Task: estimate the r2SCAN meta-GGA result for orthorhombic LaSi3N5 (space group P2_12_12_1, #19).
Answer: strongest IR peak position 841 cm⁻¹, absolute infrared intensity of the most intense band 1499 km/mol, total infrared absorption intensity 12034 km/mol and maximum polar LO phonon wavenumber 1218 cm⁻¹

Q: What does r²SCAN+rVV10 and r²SCAN give for orthorhombic Te2SO7 (space group Pmn2_1, #31)?
A: The strongest IR peak position is 601 cm⁻¹, the absolute infrared intensity of the most intense band is 1078 km/mol, the total infrared absorption intensity is 10116 km/mol and the maximum polar LO phonon wavenumber is 1197 cm⁻¹.

Q: What does r2SCAN meta-GGA give for tetragonal Rb3NbO8 (space group I-42m, #121)?
A: The strongest IR peak position is 533 cm⁻¹, the absolute infrared intensity of the most intense band is 851 km/mol, the total infrared absorption intensity is 2581 km/mol and the maximum polar LO phonon wavenumber is 893 cm⁻¹.

Q: What does r2SCAN meta-GGA give for Na2BSO4F3 (space group P-1)?
A: The strongest IR peak position is 925 cm⁻¹, the absolute infrared intensity of the most intense band is 758 km/mol, the total infrared absorption intensity is 4755 km/mol and the maximum polar LO phonon wavenumber is 1291 cm⁻¹.

Task: estimate the r²SCAN+U and HSE06 result for rhombohedral Ta3WP6O24 (space group R3, #146).
Answer: strongest IR peak position 931 cm⁻¹, absolute infrared intensity of the most intense band 11186 km/mol, total infrared absorption intensity 46340 km/mol and maximum polar LO phonon wavenumber 1282 cm⁻¹

Task: estimate the r²SCAN+rVV10 and r²SCAN result for triclinic Li2C6H4O8S2·2H2O (space group P-1, #2).
Answer: strongest IR peak position 3181 cm⁻¹, absolute infrared intensity of the most intense band 5232 km/mol, total infrared absorption intensity 20028 km/mol and maximum polar LO phonon wavenumber 3567 cm⁻¹

Task: estimate the r2SCAN meta-GGA result for NaMg(SO4)F (space group C2/c).
Answer: strongest IR peak position 1116 cm⁻¹, absolute infrared intensity of the most intense band 793 km/mol, total infrared absorption intensity 3734 km/mol and maximum polar LO phonon wavenumber 1213 cm⁻¹

Task: estimate the r²SCAN and HSE06 result for rhombohedral Cr3AlMn2S8 (space group R-3m, #166).
Answer: strongest IR peak position 324 cm⁻¹, absolute infrared intensity of the most intense band 1159 km/mol, total infrared absorption intensity 4705 km/mol and maximum polar LO phonon wavenumber 409 cm⁻¹

Q: What does r2SCAN meta-GGA give for scheelite-type LuLiF4?
A: The strongest IR peak position is 459 cm⁻¹, the absolute infrared intensity of the most intense band is 550 km/mol, the total infrared absorption intensity is 1613 km/mol and the maximum polar LO phonon wavenumber is 585 cm⁻¹.

Task: estimate the r2SCAN meta-GGA result for rhombohedral SrGe7P12 (space group R-3, #148).
Answer: strongest IR peak position 351 cm⁻¹, absolute infrared intensity of the most intense band 732 km/mol, total infrared absorption intensity 3388 km/mol and maximum polar LO phonon wavenumber 436 cm⁻¹

Task: estimate the r2SCAN meta-GGA result for monoclinic In5CsS8 (space group C2/m, #12).
Answer: strongest IR peak position 207 cm⁻¹, absolute infrared intensity of the most intense band 1272 km/mol, total infrared absorption intensity 5890 km/mol and maximum polar LO phonon wavenumber 349 cm⁻¹

Task: estimate the r²SCAN+rVV10 and r²SCAN result for orthorhombic CsSeCN (space group Pnma, #62).
Answer: strongest IR peak position 2092 cm⁻¹, absolute infrared intensity of the most intense band 417 km/mol, total infrared absorption intensity 825 km/mol and maximum polar LO phonon wavenumber 2106 cm⁻¹